First-principles data

r2SCAN+rVV10 gives a C atom (in a molecule with no bond to the surface; bonded to 3 H and C) of intact adsorbed EtCOOH on α-cristobalite SiO2(101) surface with 4.9 single silanol groups per nm² (adsorbed at an areal density of 0.61/nm²) a bond length C-H of 1.09 Å, a bond length C-C of 1.52 Å and a height above the adsorbate-free surface's top heavy atom of 1.5 Å.